Task: estimate the r2SCAN+rVV10 result for antipolar orthorhombic Pbca Hf0.75Zr0.25O2 with an aluminum cation fraction of 6.25% and a compensating oxygen-vacancy concentration of 1.56% of O sites (unstressed, disorder represented by a single Hf23Zr7Al2O63 quasirandom cell).
Answer: mean Bader charge of Al 2.59 e, mean Bader charge of Hf 2.73 e, mean Bader charge of Zr 2.68 e and mean Bader charge of O -1.38 e

Q: What does PBEsol ΔSCF on r2SCAN+rVV10 geometries give for an F atom (bonded to Hf; one of 4 alike) of intact adsorbed HfF4 on a-SiO2 (4.1 F/nm²) (adsorbate coverage of 0.69 per nm²) (remark: its lab check passed, but had no case like this; one small patch, and a learned potential made the glass; the surface is metastable, as it has a lower form)?
A: The core-level F 1s binding energy (from the vacuum level of the adsorbate-free surface, calibrated to one measured line) is 690.91 eV.

Task: estimate the r2SCAN ΔSCF on HSE06 geometries result for an As atom (bonded to 1 Si at 2.41 Å, 1 Ga at 2.61 Å and 2 In at 2.67 to 2.73 Å; bonded to the added Si; 1.9 Å into the In0.5Ga0.5As from the interface) at a Ga dangling bond (backed by two As and one O) with Si in place of the Ga (charge +2; 0.9 Å into the In0.5Ga0.5As from the interface) in a stack of overlayer of Al2O3 on (001)-oriented In0.5Ga0.5As terminated by cations (remark: atoms' shifts narrowly missed their lab check; one small model of the interface; the alloy is an ordered stand-in; includes a wider rearrangement of the stack; the defect has rebonded away from its first site).
Answer: core-level As 3d binding-energy shift (relative to the mean line inside the In0.5Ga0.5As without the defect) 1.09 eV

Task: estimate the ωB97M-V/SMD//B3LYP-D4 result for the SiHF-Si bond along an edge of a ten-atom silicon cage with H caps, as on Si(100), under aqueous H2O2/NH3 oxidation (3 extra waters included explicitly, relative to the preassociated etchant at 1 M, multistep oxidation path) (remark: this method missed its lab check).
Answer: gas-phase electronic part of the Gibbs energy barrier at 25 °C 15.1 kJ/mol, continuum solvation part of the Gibbs energy barrier at 25 °C 24.2 kJ/mol, zero-point part of the Gibbs energy barrier at 25 °C -9.3 kJ/mol, thermal enthalpy part of the Gibbs energy barrier at 25 °C 1.6 kJ/mol and entropic (-TΔS) part of the Gibbs energy barrier at 25 °C -6.0 kJ/mol

Q: What does RPBE//rev-vdW-DF2 give for CHCHCH_ads on rhodium (100) (remark: the same calculation in rev-vdW-DF2 missed its lab check)?
A: The formation energy (against CH4(g) and H2(g)) is 3.37 eV.

Q: What does r2SCAN on HSE06 geometries give for a pair made of niobium at the tin position and zinc at the tin position in rutile SnO2 (space group P4_2/mnm, tetragonal) (charge 0, spin 1/2, about Cs symmetry, nucleus: Nb with 6 O at 1.84 to 2.10 Å, part of the defect, 4.91 Å from the atom with the most spin) (remark: transition-metal guests' couplings missed their lab check; in a test radical the isotropic part was over 25% off the all-electron value)?
A: The isotropic ⁹³Nb hyperfine coupling a is -0.24 MHz and the axial ⁹³Nb hyperfine coupling b (A∥ = a + 2b) is 0.13 MHz.

Task: estimate the RPBE ΔSCF on r2SCAN+rVV10 geometries result for a Cl atom (in Cl3Si; bonded to Si, and to Ti of the surface; one of 2 alike) of the adsorbed product of the step SiCl3* → SiCl2* + Cl* (earlier: Si2Cl6 dissociates at its bond to SiCl3; SiCl3 = trichlorosilyl) on clean TiN(100) surface (adsorbate coverage of 0.86 per nm²) (remark: its lab check passed, but had no case like this; the program warned about the relaxation's electronic state; the product may have lower forms).
Answer: core-level Cl 2p3/2 binding energy (from the Fermi level, calibrated to one measured line) 199.69 eV

Q: What does RPBE//rev-vdW-DF2 give for the reaction 3 Ni(s) + SiH4(g) → Ni3Si(s) + 2 H2(g) (remark: not checked against measurements)?
A: The electronic reaction energy is -1.72 eV, the reaction free energy with each gas at 1 bar (200 °C) is -2.25 eV, the reaction free energy with each gas at 1 bar (300 °C) is -2.35 eV and the reaction free energy with each gas at 1 bar (400 °C) is -2.46 eV.

Task: estimate the r2SCAN result for interstitial Ir in amorphous La2Si2O7 (charge state +1, averaged over cells) (remark: a learned potential made the glass).
Answer: Bader charge of Ir (at the transition state of migration) 0.43 e, net spin moment (at the transition state of migration) 0.0 μB, distance from Ir to its nearest atom (at the transition state of migration) 1.92 Å and strain energy of the glass (at the transition state of migration) 3.25 eV

Q: What does HISS give for an interfacial N dangling bond backed by three Ga, with F added, in SiO2 on the polar faces of Al0.25Ga0.75N (1.1 Å into the Al0.25Ga0.75N from its (000-1) nitrogen-face interface with SiO2 (interface 2)) (remark: one site in one model; a lower structure may be missing; the passivant doesn't stay bonded at the defect; the defect moves or rebonds away from this site; the same calculation in HSE06 missed its lab check)?
A: The transition level above valence band of Al0.25Ga0.75N (-1/-2) is 2.89 eV.

Q: What does optB86b-vdW on r2SCAN geometries give for Cr migration by the interstitial mechanism in Hf (space group P63/mmc) (remark: not checked against measurements; activation energies built on it missed their lab check)?
A: The migration barrier (along [001]) is 0.11 eV and the migration barrier (in all three dimensions) is 0.39 eV.

Task: estimate the HSE06 on r2SCAN geometries result for a Ga atom (bonded to 4 O; to 5 O without the defect; 3.46 Å from the defect) at an O vacancy with one H 3.0 Å away (charge -1; as H on metal; the missing O was bonded to 3 Ga; the metals nearest to the vacant site are Ga at 1.4 Å, Ga at 1.7 Å, Ga at 2.2 Å, Ga at 3.5 Å and Ga at 3.5 Å) in amorphous In-Ga oxide (In:Ga = 1:5) (remark: such values missed their lab check; a learned potential made the glass; metals trap two of the electrons, and in HSE06 such forms are almost never as stable as charge +1; includes a lasting rearrangement of the glass).
Answer: quadrupole coupling C_Q of ⁷¹Ga -19.2 MHz